DFT results

Pt2Y [Fd-3m, No. 227] (compare: structure) was studied in LDA against the same structure, where its LDA energy above the lower-energy polymorph in the trial report equals 3 meV atom⁻¹.